First-principles data

tetragonal Au5CuBi (P4/mmm) by DFT (r2SCAN) → cell length a 3.969 Å, lattice parameter c 8.697 Å
Ti4Pt4GeSi3 (R3m), neutral Si vacancy (site 3 of 3), 36-atom cell, from the pure elements by DFT (PBEsol) (remark: doubtful) → ΔE_f 4.48 eV
hexagonal FePdNi (P-6m2) by PBEsol+DMFT → highest long-lived on-site d-electron moment in the paramagnetic (PM) phase 2.709 Bohr magnetons, maximum equal-time d-shell moment 2.867 Bohr magnetons
tetragonal BaLaNiRuO6 (I-4), Ga_Ru, substitution level 1/4 by r²SCAN0 (remark: doubtful: the cell isn't fully relaxed) → theoretical largest eigenvalue gap in the neighborhood of the Fermi level 1.774 eV, theoretical E_LUMO − E_HOMO 1.774 eV, M_tot per cell 15 Bohr magnetons, maximum site-projected spin moment 1.901 Bohr magnetons
tetragonal VRu2Si (P4_2/mmc) by PBEsol+DMFT → highest long-lived on-site d-electron moment in the paramagnetic (PM) phase 0.533 Bohr magnetons, maximum equal-time d-shell moment 1.899 Bohr magnetons, quasiparticle mass enhancement 1/Z 1.430
monoclinic ordered Ga0.5Al0.5As0.875Sb0.125 (Cm) by hybrid DFT (HSE06) → theoretical largest eigenvalue gap in the neighborhood of the Fermi level 1.374 eV, theoretical E_LUMO − E_HOMO 1.374 eV
cubic ZrNiCu4 (F-43m), neutral Ni_Cu, relative to the pure elements, supercell of 24 atoms by r²SCAN+rVV10 → ΔE_f -0.15 eV
CaSn2P2 (R-3m) by r²SCAN+rVV10 → density ρ 4.644 g/cm3, ⟨d_NN⟩ 2.739 Å, average distance between Sn and its 3 nearest neighbours 2.689 Å
tetragonal Nb2MnSi2(100) surface (P4/mbm), 12.6 Å thick film by DFT (PBEsol) (remark: not the ground state) → γ_surf 2.88 J/m^2
orthorhombic LiCNS (Pnma), neutral Va_Li, supercell size: 32 atoms by DFT (PBEsol) (remark: doubtful) → M_tot per cell 0.258 Bohr magnetons, maximum site-projected spin moment 0.034 Bohr magnetons
K5AuCl4 (C2/m), (010) surface, 8.9 Å film by DFT (PBEsol) → conduction band minimum below the vacuum level 1.54 eV
tetragonal Y2Pd2In(100) surface (P4/mbm), 11.5 Å thick film by MS-B86bl (remark: doubtful) → DOS within ~0.2 eV of E_F 0.591 states/eV per atom
tetragonal Pd2AuIn (P4/mmm), Zn_Au, substitution level 1/8 by DFT (r2SCAN) → cell length a 4.147 Å, lattice parameter c 3.837 Å, avg. dopant–NN distance (12 neighbors) 2.821 Å, ΔV_atom/V_atom -0.693 %
Ca2Mg3La (P4/mmm) by DFT (PBEsol) → frequency of the lowest Γ-point optical mode (negative values denote imaginary frequencies) 78.06 cm-1
Cs2LaLuS4 (P-3m1), neutral La vacancy, 32-atom cell by DFT (PBEsol) → M_tot per cell 2.983 Bohr magnetons, maximum site-projected spin moment 0.400 Bohr magnetons
monoclinic Hg4Zn3Te7 (Cm) by r²SCAN+D3(BJ) → theoretical E_LUMO − E_HOMO 0.141 eV
tetragonal ScZrRuGa (P4mm), neutral Zr_Ga, relative to the pure elements, supercell of 32 atoms by DFT (PBEsol) → ΔE_f 1.72 eV
orthorhombic PdPt5NiSn (Pmmm) by SOGGA → atomic volume 14.8 Å^3/atom
hexagonal elpasolite Cs2NaGaF6 by hybrid DFT (HSE06) → cell length a 6.287 Å, lattice parameter c 30.51 Å; vs experiment: a = 6.22, c = 30.19 Å (12L elpasolite, Cs2NaCrF6 type)
monoclinic RbInAs (C2/m), Si_In, substitution level 1/12 by hybrid DFT (HSE06) (remark: doubtful: it includes the strain energy of another functional's geometry) → substitutional energy 1.40 eV
tetragonal Nb2Se (P4/nmm), sheet, 1 monolayer by r²SCAN+D3(BJ) → ⟨d_NN⟩ 2.718 Å, thickness t measured between outermost atomic centres 7.183 Å, cell length a 3.377 Å
PdIn, (001) film, about 10 Å thick, with Cd for the outermost In by hybrid DFT (HSE06) → theoretical VBM–CBM gap 0.00 eV
BaVNiAsP (C2221) by SOGGA (remark: doubtful: it includes the strain energy of another functional's geometry) → formation energy from the elements -0.82 eV/atom
monoclinic Cs2Po5(001) surface (C2/m), 5.3 Å thick film by HSEsol → conduction band minimum below the vacuum level 2.56 eV
monoclinic InBr3 (C2/m), sheet, 3 ML by BEEF-vdW → cleaving energy 0.15 J/m^2
orthorhombic Sc5Si2Te (Fmmm), I_Te, substitution level 1/4 by DFT-LDA (remark: doubtful: it includes the strain energy of another functional's geometry) → substitutional energy 0.90 eV
La2Au3Zn6 (P31m), neutral La vacancy, 33-atom cell, from the pure elements by hybrid DFT (HSE06) (remark: doubtful: it includes the strain energy of another functional's geometry) → ΔE_f 3.27 eV
tetragonal Ti3CuZn2 (P4/mmm) by DFT (PBEsol) → DOS within ~0.4 eV of E_F 1.119 states/eV per atom
orthorhombic ordered Sn0.375Ge0.375Si0.25 (Pmm2), Ga_Sn (next to 4 Si), substitution level 1/12 by mBEEF (remark: doubtful: it includes the strain energy of another functional's geometry) → substitutional energy -0.16 eV
monoclinic Bi3AsSe2 (C2/c) by MGGAC → DOS within ~0.4 eV of E_F 0.541 states/eV per atom
rhombohedral BaRh2Zn(11-20) surface (R3m), 10.9 Å thick film by HISS+SOC → DOS within ~0.2 eV of E_F 0.309 states/eV per atom
Ba3Sr (P-6m2), (11-20) surface, 4.3 Å film by DFT (PBEsol) → γ_surf 0.40 J/m^2